First-principles data

DFT-LDA gives ordered Na$_{0.5}$K$_{1.5}$S (space group #227) (in the unit cell of NaAg$_{3}$S$_{2}$) a lowest optical phonon at the zone centre (negative if imaginary) of 37.78 cm⁻¹ and a birefringence (extraordinary less ordinary index) of 0.000.

DFT (PBE) predicts that gallium aluminum nitride (GaAl$_{2}$N$_{3}$) (space group #164) (under biaxial strain of -1.2% in the (0001) plane) has an energy relative to the unstrained cell of 5.202 meV/atom and a mean in-plane stress, positive in tension of -7.702 GPa.